Calculated properties

SiMe2(NMe2)2 adsorbed on bare RuO2(110), adsorbed as the whole molecule, 0.85 per square nanometre by vdW-DF2 (remark: the same calculation in r2SCAN+rVV10 missed its lab check; at best metastable, as a reacted form is lower in r2SCAN+rVV10) → energy of adsorption, negative when adsorption is favorable -1.73 eV
AlEt3 adsorbed on bare Ge(100), with buckled dimers (p(2×2)), adsorbed as the whole molecule, 0.78 per square nanometre by HSE06-D3//r2SCAN+rVV10 (remark: the same calculation in r2SCAN+rVV10 missed its lab check; counts from the monomer, though the vapour can be largely dimers; at best metastable, as a reacted form is lower in r2SCAN+rVV10) → energy of adsorption, negative when adsorption is favorable -1.45 eV